When tetragonal RuRh4Al5(101) surface (space group #123) (slab thickness = 11.7 Å) is calculated with DFT (r2SCAN), the mean distance to the closest neighbouring atom is 2.488 Å, the slab thickness between the outermost nuclei is 10.86 Å and the shortest interatomic distance is 2.414 Å.

We ran DFT (r2SCAN) on orthorhombic Ti3B4(100) surface (space group #71) (slab thickness = 6.0 Å) and found that its mean distance to the closest neighbouring atom is 1.976 Å, its slab thickness between the outermost nuclei is 4.702 Å and its shortest interatomic distance is 1.707 Å.